r2SCAN+rVV10 run on oxygen vacancy close to the interface between SiO₂ and the polar faces of 4H-SiC (model 4), 3.3 Å into the amorphous SiO2 from interface 1, the Si face, (0001), of 4H-SiC against SiO2, total charge 0, reaction: Si-Si + a free H atom → Si• + H-Si, or a bridge of H (remark: one path at one site in one model; may include a change elsewhere in the stack; not checked against measurements) finished: energy difference between final and initial states, E_f − Ei = -2.16 eV
optB88-vdW//rev-vdW-DF2 run on Ru(dmpd)2 adsorbed on Ru(0001) precovered with 7.5 O per nm², 1.59 nm² cell, dmpd: 2,4-dimethylpentadienyl (remark: the same calculation in rev-vdW-DF2 missed its lab check on clean surfaces) finished: ΔE_ads relative to the clean surface (positive = weaker adsorption) = 0.10 eV
r2SCAN+rVV10 run on a 4-atom Co cluster on α-cristobalite SiO2(101) with 4.9 single silanols per nm², lowest form found, unreacted with the surface (remark: this method missed its lab check; rests on an intact structure that is metastable against reacting with the surface) finished: energy gain per atom on clustering of isolated adatoms (positive if clustering is favourable) = 1.40 eV, binding energy per atom relative to free atoms (positive = bound) = 2.24 eV, fragmentation energy into adsorbed clusters of 2 and 2 atoms = 2.10 eV
HSE run on near-interface Si vacancy at pseudomorphic Ge on Si(001), 2.1 Å on the Si side of interface 1, site bonded to 4 Si atoms (remark: one site in one model; one charge is only metastable; the defect moves or rebonds away from this site; a nearby site is lower; a lower state of another sort isn't counted; this method missed its lab check) finished: Et − Ev (0/-1), Ge = -0.76 eV, EC − Et (0/-1, Ge) = 1.21 eV, Et − Ev (0/-1), Si = 0.20 eV, EC − Et (0/-1, Si) = 0.92 eV
PBEsol ΔSCF on HSE06 geometries run on SiO2 on Si(110), added As atom (bonded to 2 O at 1.77 Å and 1 Si at 2.45 Å; 1.5 Å into the amorphous SiO2 from the interface) at a Si dangling bond (backed by two O and one Si) with As in place of the Si (charge 0; 1.5 Å into the amorphous SiO2 from the interface) in a stack (remark: atoms' shifts narrowly missed their lab check; one small model of the interface) finished: difference of the As 3d binding energy from that of gaseous AsH3 (the solid's counted from the valence band maximum of Si, and the gas's from the vacuum level) = -6.01 eV
r2SCAN+rVV10 run on antiparallel bilayer of CdI2-type ZnCl2 on HfS2 sliding from AbC AcB to AbC BaC stacking, registry given bottom first, anions in caps, strained to a shared lattice constant a (remark: not checked against measurements) finished: sliding barrier out of AbC AcB stacking = 15.01 meV per unit cell, sliding energy barrier per unit area, starting from AbC AcB stacking = 1.346 meV/Å^2, sliding barrier out of AbC BaC stacking = 7.58 meV per unit cell
r²SCAN run on RhAl (CsCl prototype), Σ3 (111)[11̄0] symmetric tilt grain boundary, S on Rh site, solute at the Rh site with the most free volume, 1 atom per 0.61 nm² (remark: not checked against measurements; the solute relaxes over 1 Å off that site) finished: segregation energy from substitutional solution in the RhAl bulk (negative when the solute is bound) = -1.51 eV
rev-vdW-DF2 run on Rh(CH₂CHCH₂)₃* on CH₂CHCH₂-precovered Rh(211), 2.2 CH₂CHCH₂ nm⁻², lateral cell area: 1.78 nm² finished: net atoms-in-molecules (AIM) charge of the adsorbate = -0.46 e, adsorption-induced work function change = -0.19 eV, highest-frequency harmonic mode of the adsorbate = 3098 cm-1
HSE06 ΔSCF on r2SCAN+rVV10 geometries run on hydroxylated monoclinic ZrO₂(1̄11) surface (4.5 bridging OH/nm²), surface O atom (bonded to H and Zr, and to Ga of the adsorbate; accepting an H bond from O; 0.4 Å above the adsorbate-free surface's top heavy atom) beside intact adsorbed GaMe3, θ = 0.75 nm⁻² (remark: its lab check passed, but had no case like this; a bond of the surface opens) finished: O 1s core-level binding energy (CLBE, from the surface's pre-adsorption vacuum level, aligned to one measured peak) = 536.09 eV, ΔBE(O 1s) vs. the substrate peak = 1.46 eV
DD-PBE0 on HSE06 geometries run on AlN, S-Hf pair (S_N–Hf_Al), charge 0, spin 1, about C3v symmetry, nucleus: Al with 3 N at 1.85 to 1.87 Å and 1 S at 2.19 Å, 3.76 Å from the atom with the most spin, mean of 3 alike finished: aluminum-27 nuclear quadrupole coupling eQV_zz/h = 9.15 MHz, integrated spin magnetization in the atom's Voronoi volume = 0.033 electrons
HSE06 on r2SCAN+rVV10 geometries run on AbbA/CaaC/AccA/CbbC-stacked 4-layer GaSe, stacking listed bottom to top, anions in uppercase (remark: not checked against measurements) finished: CBM weight on layer 1 from the bottom = 19 %, CBM weight on layer 2 from the bottom = 31 %, CBM weight on layer 3 from the bottom = 31 %, CBM weight on layer 4 from the bottom = 19 %
r2SCAN-D4//ωB97X-D3(BJ) run on the gas-phase ion-pair formation e⁻ + GeMe2(NMe2) → GeMe2⁻ + NMe2⁺ (rearranged) + e⁻ (remark: not checked against measurements) finished: thermodynamic threshold energy at 0 K = 7.34 eV
PBE0-D3(BJ)//ωB97X-D3(BJ) run on gas-phase oxidative addition Rh(hfac)(CO)₂ + HCl → RhH(hfac)Cl(CO)₂, hfac = 1,1,1,5,5,5-hexafluoropentane-2,4-dionate, hfac: hexafluoroacetylacetonate (remark: the same calculation in ωB97M-V missed its lab check on activation energies) finished: enthalpy of the singlet transition state relative to the separated reactants at 298 K = 85.7 kJ/mol
DD-PBE0 on HSE06 geometries run on C-type O₃Y₂, N-N pair (N_O–N_O), charge +2, spin 1, about C2 symmetry, nucleus: O with 4 Y at 2.28 to 2.32 Å, 2.92 Å from the atom with the most spin, mean of 2 alike finished: ¹⁷O isotropic hyperfine coupling constant = -2.17 MHz, ¹⁷O anisotropic HFCC A_aniso (A∥ = A_iso + 2A_aniso) = -1.37 MHz, eQV_zz/h at the ¹⁷O nucleus = -0.90 MHz, integrated spin magnetization in the atom's Voronoi volume = 0.015 electrons
PBEsol ΔSCF on r2SCAN+rVV10 geometries run on amorphous Al₂O₃ with a surface OH density of 7.2 nm⁻², O atom (bonded to H and C; accepting an H bond from O, donating 2 H bonds to O) of intact adsorbed 2,2,6,6-tetramethyl-3,5-heptanedione (enol), θ = 0.45 nm⁻² (remark: not checked against measurements; one small patch, and a learned potential made the glass; the surface is metastable, as it has a lower form) finished: core-level O 1s binding-energy shift (relative to O bonded to H and C in gaseous Hthd) = 0.52 eV
LDA on r2SCAN+rVV10 geometries run on a shorted capacitor of polar (Pca21) ZrO2 (111) between Ru(0001) electrodes, 6 cation planes thick, hcp Ru strained to fit the film, abrupt single-domain model, polarization counted from cubic fluorite, polarized from bottom to top, with one O vacancy just above cation plane 1 from the bottom (by its place in the cubic fluorite), on a site that is threefold in the bulk, one per 46 Å², neutral cell (remark: not checked against measurements; the vacancy moved to another sort of site, and these values are for that one) finished: E_f(vacancy) (vs. O₂ at 0 K, uncorrected) = 3.84 eV
HSE run on zircon-type HfO₄Si, Fe substituting for Hf, charge +1, spin 7/2, about C1 symmetry, nucleus: O with 1 Si at 1.66 Å and 1 Hf at 2.13 Å, 2.82 Å from the atom with the most spin finished: ¹⁷O principal hyperfine coupling constant (smallest in magnitude) = 8.80 MHz, intermediate-magnitude principal value of the ¹⁷O hyperfine tensor = 9.33 MHz, principal component of A(¹⁷O) with the largest absolute value = -39.3 MHz, core-polarization contribution to the ¹⁷O isotropic hyperfine coupling constant = 13.4 MHz
LDA on r2SCAN+rVV10 geometries run on slab model of the orthorhombic Pca21 HfO₂ (101) surface (free-standing, 8 cation layers), polarization along c, 1 Cl⁻ adsorbed on the positive surface and 1 H⁺ on the negative surface per 36 Å² cell (remark: not checked against measurements; the bare film is only metastable) finished: HCl uptake energy of the bare film, normalised to the number of charge pairs placed on its faces (negative if favourable) = -3.928 eV
r2SCAN ΔSCF run on amorphous phase of In-Ga-Zn-O with 3:2:1 cation stoichiometry, nearest metal to an H on metal at an O vacancy holding two H (charge +2) (remark: not checked against measurements; a learned potential made the glass) finished: dispersion (1 s.d.) of gallium 2p core-level shifts among the 4 such sites occupied by gallium = 0.10 eV
LAK on r2SCAN geometries run on GaP (F-43m) with S on 6.25% of the P sites (1.5×10²¹ cm⁻³), periodic array of neutral dopants, at the undoped r2SCAN lattice, no spin-orbit coupling (remark: not checked against measurements) finished: calculated Eg (undoped host) = 2.241 eV
r2SCAN on rescaled PBEsol geometries run on Fe (space group Im3̄m), decohesion at a (100) layer of tin atoms substituting for iron, tin sheet concentration 3.22/nm², equivalent to 1 in every 4 primitive planar cells, neutral supercell, split at an interlayer distance of 1.39 Å (remark: not checked against measurements) finished: relaxed work of separation W_sep (both surfaces combined) = 3.88 J m-2
r2SCAN+rVV10 run on β-Si₃N₄(0001), surface coverage 6.0 NH₂ nm⁻² and 6.0 NH nm⁻², reaction N-H* + Cu(dmap)2 → N-Cu(dmap)* + Hdmap (first ligand exchange; dmap = 1-dimethylamino-2-propoxo), lateral cell area of 1.50 nm² (remark: this method missed its lab check on barriers) finished: Ea (relative to the adsorbed state) = 0.96 eV, apparent barrier referenced to separated reactants = 0.03 eV, Ea,rev (from adsorbed products) = 0.05 eV, overall barrier height, largest energy difference between any state and a later, higher one, counting desorption = 1.48 eV
binary-encounter-Bethe (BEB) theory on G0W0 levels//ωB97X-D3(BJ) run on gaseous [GaF3]2, name: gallium trifluoride dimer (remark: not checked against measurements) finished: total ionisation cross section σ_ion for 20 eV electrons = 1.37 Å², total ionisation cross section σ_ion for 30 eV electrons = 4.71 Å², total ionisation cross section σ_ion for 50 eV electrons = 8.76 Å², total ionisation cross section σ_ion for 70 eV electrons = 10.6 Å², total ionisation cross section σ_ion for 100 eV electrons = 11.7 Å², total ionisation cross section σ_ion for 200 eV electrons = 11.2 Å²
ωB97M-V//ωB97X-D3(BJ) run on the gas-phase dissociative ionization e⁻ + Co(tBu-dad)2 → Co(tBu-dad) + tBu-dad⁺ + 2 e⁻, tBu-dad: 1,4-di-tert-butyl-1,4-diazabutadiene (remark: not checked against measurements; spin-contaminated; a ground state's spin is unsure) finished: thermodynamic threshold energy at 0 K = 11.75 eV